Calculated properties

Q: What does transition-state theory on r²SCAN+rVV10 give for the reaction Mo(CO)3(cht·H)* + H2 → Mo(CO)2(cht·H)(H2)* + CO on methylated amorphous SiO2 (a model of SiOCH), with 2.8 Si-CH3 and 1.4 OH per nm², carrying the product of O-H* + Mo(cht)(CO)3 → O-Mo(CO)3(cht·H)* (10 Pa gas pressure, 1.45 nm² cell) (remark: not checked against measurements; an unconfirmed saddle; one patch of a glass that a learned potential made; the ligand could probably leave far faster unaided; the precursor's own reaction is doubtful; the slab may have a lower form; with estimated vibrations)?
A: The log10 of net reaction events per site per second at 150 °C, disregarding competing reactions is -10.1, the log10 of net reaction events per site per second at 250 °C, disregarding competing reactions is -7.8, the log10 of net reaction events per site per second at 350 °C, disregarding competing reactions is -6.2 and the log10 of net reaction events per site per second at 450 °C, disregarding competing reactions is -5.0.